DFT results

compound & symmetry & method & remark & formation energy [eV/atom] \\
\hline
Cd$_{4}$SnTe$_{5}$ & No. 166 & DFT (LDA) & doubtful: it includes the strain energy of another functional's geometry & -0.26 \\
HfV5 & Cmmm & hybrid DFT (HSE06) & - & 0.14 \\
V$_{4}$N$_{3}$ & No. 166 & PET-MAD-S 1.6 (machine-learned potential) & - & -1.13 \\
chalcopyrite AgAlS2 & I-42d & DFT (r2SCAN) & - & -0.92 \\